With LDA, we obtain for rhombohedral Ta5Ga2C3 in R-3m a density of states within about 0.4 eV of the Fermi energy of 0.286 states/eV per atom. Calculations on nitrogen-site boron (site 3 of 6) in trigonal Zr2TiNb3N6 in P3m1 (1 in every 24 substituted) with r2SCAN yield a density of states within about 0.4 eV of the Fermi energy of 0.367 states/eV per atom. Calculations on orthorhombic FePd5Cu6 in Immm with WC yield a density of states within about 0.4 eV of the Fermi energy of 0.644 states/eV per atom, a near-EF spin polarization of -38.75 % and a largest on-site spin moment of 3.220 μ_B. Calculations on a neutral Ti-on-Ir antisite in TiIrO4 in Pmn21 (48-atom cell) with EV93 yield a density of states within about 0.4 eV of the Fermi energy of 0.280 states/eV per atom.